Simulation summary

[GW (G0W0 from r2SCAN)] SrGe(BO3)2 [P2_1/c]: calculated band gap = 7.61 eV